polar orthorhombic (Pca21) Hf0.5Zr0.5O2 with Ti on 12.5% of the cation sites, (111) film at -2% biaxial strain, one quasi-random Hf14Zr14Ti4O64 cell, uniform polarization reversal with oxygen crossing the cation planes, through Pbcm
functional: DFT (PBEsol)
remark: not checked against measurements
polarisation switching barrier: 104.6 meV per formula unit
relative energy of the reversed state (initial state = 0, dopants not redistributed): -2.2 meV per formula unit
spontaneous polarization Ps (half the switched charge along c): 65.8 μC/cm2

ZrO2 + 6.25 at.% Ga (cation basis), orthorhombic Pbca, antipolar, with 1.56% of O sites empty to balance the dopant charge, clamped to the polar phase's (111) plane at +1% biaxial strain, in its own lowest orientation, one quasi-random Zr30Ga2O63 cell
functional: r2SCAN+rVV10
effective coordination number of gallium: 4.9
mean bond length around Ga: 1.973 Å
effective coordination number of zirconium: 6.7
mean bond length around Zr: 2.151 Å
effective coordination number of oxygen: 3.4
mean bond length around O: 2.137 Å

Ta2Si (I4/mcm), isolated [110] nanowire with a diameter of 0.65 nm, made, 18 atoms per repeat, as Ta12Si6
functional: r2SCAN meta-GGA
remark: magnetic here, unlike the bulk, perhaps spuriously
broadened density of states at the Fermi level (EF in the band gap): 0.0944 states/(eV atom)

aqueous Si(OSiH3)2F-OSiH3 + H3PO4 + H3O⁺ reaction (Si–O cleavage, SiO2 cluster model), 3 further explicit waters, etchant at 1 mol/L, its parts already together, associative path
functional: ωB97M-V/SMD//B3LYP-D4
remark: this method missed its lab check
ΔG of the reactant complex vs. separated reactants (25 °C): 27.5 kJ mol⁻¹
Gibbs free energy of the first transition state (Si-O bond formation) relative to the separated reactants at 25 °C: 60.1 kJ mol⁻¹
Gibbs free energy of the first intermediate (adduct) relative to the separated reactants at 25 °C: 51.5 kJ mol⁻¹
Gibbs free energy of the second transition state (H transfer) relative to the separated reactants at 25 °C: 63.3 kJ mol⁻¹
ΔG(TS3, Si–O cleavage) vs. separated reactants at 25 °C: 69.0 kJ mol⁻¹